Rh6CoMn (space group P4/mmm, #123) | DFT-r2SCAN | ρλ figure of merit along the worst transport axis: 8.85 ×10⁻¹⁶ Ω m²
Ir3FeCa2Si4 (space group P-4m2, #115) | DFT-r2SCAN | ρλ figure of merit along the worst transport axis: 60.8 ×10⁻¹⁶ Ω m²
Ga2Ca3Ge3 (space group Cmcm, #63) | DFT-r2SCAN | ρλ figure of merit along the worst transport axis: 52.9 ×10⁻¹⁶ Ω m²
NiSbAs (space group Pmn2_1, #31) | DFT-r2SCAN | ρλ figure of merit along the worst transport axis: 17.8 ×10⁻¹⁶ Ω m²